Calculated properties

compound & symmetry & system & theory & result & experiment \\
\hline
Cu3IrTa4 & Pmmm & - & r²SCAN & density 15.28 g/cm³; mean distance to the nearest neighbour 2.749 Å; lattice constant a 3.844 Å; lattice constant b 3.966 Å; lattice constant c 7.891 Å; mean distance from the Cu site to its 12 nearest neighbours 2.770 Å & - \\
AuRh2Ge & Fm-3m & - & r²SCAN & density 13.29 g/cm³; mean distance to the nearest neighbour 2.682 Å; lattice constant a 6.193 Å; mean distance from the Au site to its 8 nearest neighbours 2.682 Å & - \\
A15-type V3Ge & - & +0.5% uniaxial strain along [110] & r²SCAN & density 7.040 g/cm³; mean distance to the nearest neighbour 2.434 Å; shortest distance from Ge to its first shell of neighbours 2.646 Å; longest distance from Ge to its first shell of neighbours 2.651 Å; mean transverse strain -0.202 % & - \\
Sc2HfZr3Al6 & Imm2 & Imm2 order with 67% unlike pairs & r²SCAN & density 5.095 g/cm³; mean distance to the nearest neighbour 2.975 Å & - \\
IrHfSi & P-62m & - & r²SCAN & density 14.13 g/cm³; mean distance to the nearest neighbour 2.557 Å; lattice constant a 6.414 Å; lattice constant c 3.945 Å; mean distance from the Hf site to its 15 nearest neighbours 3.004 Å & - \\
silver gallium ditelluride & R3m & - & r²SCAN & density 5.747 g/cm³; mean distance to the nearest neighbour 2.645 Å & AgGaTe2 (chalcopyrite, I-42d): density 6.05 g/cm³ (X-ray) \\
Mn5Ge2 & C2/c & - & r²SCAN & density 6.742 g/cm³; mean distance to the nearest neighbour 2.574 Å; lattice constant a 12.49 Å; lattice constant b 4.796 Å; lattice constant c 6.936 Å; β of the conventional cell 95.24 ° & - \\
MoCoMn3Ge3 & P6322 & - & GGA-PBEsol & density 8.086 g/cm³; mean distance to the nearest neighbour 2.453 Å; lattice constant a 7.151 Å; lattice constant c 4.986 Å; mean distance from the Mo site to its 8 nearest neighbours 2.526 Å & - \\
AuInS & R-3m & - & r²SCAN & density 7.715 g/cm³; mean distance to the nearest neighbour 2.463 Å; lattice constant a 6.287 Å; lattice constant c 25.94 Å & - \\
L12 titanium trialuminide & - & +0.75% biaxial strain in the (001) plane & r²SCAN & density 3.425 g/cm³; mean distance to the nearest neighbour 2.800 Å; shortest distance from Al to its first shell of neighbours 2.800 Å; longest distance from Al to its first shell of neighbours 2.817 Å; strain normal to the (001) plane -0.457 % & unstrained TiAl3 (tetragonal, I4/mmm): density 3.37 g/cm³ \\
TaMoPt4 & Pmmm & - & r²SCAN & density 18.89 g/cm³; mean distance to the nearest neighbour 2.764 Å; lattice constant a 2.792 Å; lattice constant b 3.954 Å; lattice constant c 8.419 Å; mean distance from the Ta site to its 12 nearest neighbours 2.803 Å & - \\
germanium diarsenide & Pa-3 & - & r²SCAN & density 5.934 g/cm³; mean distance to the nearest neighbour 2.469 Å; lattice constant a 6.291 Å; mean distance from the As site to its first shell of neighbours 2.382 Å & - \\